Simulation summary

Q: What does HSE06 on r2SCAN+rVV10 geometries give for Ba:HfO2 in the antipolar Pbca phase, 3.12 cation% Ba, with compensating V_O on 1.56% of O sites (film constrained in plane to the (001) net of the polar phase, biaxially strained by +3%, own lowest-energy orientation, alloy modeled by one Hf31BaO63 SQS) (remark: not checked against measurements)?
A: The ΔE_HOMO relative to the polar Pca2_1 film, aligned at the anions is -0.17 eV and the CBO with respect to the polar Pca21 film, aligned at the anions is 0.27 eV.

Q: What does HSE06 on r2SCAN+rVV10 geometries give for Ce-doped m-HfO2 (P21/c), 6.25 cat% Ce (film constrained in plane to the (001) net of the polar phase, biaxially strained by -1%, own lowest-energy orientation, alloy modeled by one Hf30Ce2O64 SQS) (remark: not checked against measurements)?
A: The ΔE_HOMO relative to the polar Pca2_1 film, aligned at the anions is -0.07 eV and the CBO with respect to the polar Pca21 film, aligned at the anions is 0.09 eV.